crystal; space group; method; result
Ti4NbSiSb2; No. 140; r2SCAN; "mean Bader atomic volume of titanium 11.9 Å3; mean Bader atomic volume of niobium 17.7 Å3; mean Bader atomic volume of silicon 20.5 Å3; mean Bader atomic volume of antimony 27.1 Å3"
Fe6Zn2C; No. 123; r2SCAN; E_f 0.08 eV atom⁻¹
V4Ru5Zn; P4/mmm; r2SCAN; "V 3d contribution to N(E_F) in states per eV per V atom 1.19; Ru 4d contribution to N(E_F) in states per eV per Ru atom 0.43; Zn 3d contribution to N(E_F) in states per eV per Zn atom 0.011"
SrAu2; No. 74; r2SCAN; "reflectance at 450 nm 48 %; reflectance at 550 nm 49 %; reflectance at 633 nm 41 %; reflectance at 650 nm 40 %"
KLiCN2; No. 13; r²SCAN shifted to the HSE06 gap; "zero-frequency electronic refractive index 1.74; high-frequency relative permittivity 3.03; refractive index n (λ = 589 nm) 1.77; long-wavelength Δn 0.276; optical anisotropy Δn (589 nm) 0.301; Abbe coefficient 34"
Mg8Ir2Au; C2/m; r2SCAN; "absorption cross section per particle volume (C_abs/V) for a small sphere immersed in water, 400 to 700 nm 17 μm²/μm³; absorption cross section per particle volume (C_abs/V) for a small sphere immersed in water, 700 to 1350 nm 4.8 μm²/μm³"
C12H13Br2OP; Cc; r²SCAN+rVV10 shifted to the HSE06 gap; "real part of the refractive index at 589 nm with the electric field 18° off the a axis 1.78; refractive index along the b axis at 589 nm 1.82; index of refraction at 589 nm for light polarized 48° from the c-axis 1.92"
MnPd6Zn5; Cmmm; r2SCAN; "stiffness coefficient c44 91.2 GPa; stiffness coefficient c55 83.7 GPa; stiffness coefficient c66 74.2 GPa"
HfNiCu; No. 107; r2SCAN; "plasma frequency 4.44 eV; square root of the mean-square Fermi velocity 5.45 ×10⁵ m/s; product of resistivity and mean free path 14.2 ×10⁻¹⁶ Ω m²; minimum plasma frequency 3.89 eV; maximum plasma frequency 4.69 eV; ρ_0λ along the best axis 12.9 ×10⁻¹⁶ Ω m²"
C3H10Br3NSn; P21; r²SCAN+rVV10; "energy above the convex hull 67 meV atom⁻¹; cohesive energy of the solid 3.67 eV atom⁻¹; crystallographic density D_x 2.87 g/cm^3; E_form (SOC) -0.377 eV atom⁻¹"
Sc8C3OSe3; No. 166; r2SCAN; volume per atom 16.6 A^3/atom
Sr2SnO(PO4)2; No. 15; r2SCAN; "m*_h (8° off [10−1]) 3.4 mₑ; m*_h (4° off [101]) 7.4 mₑ"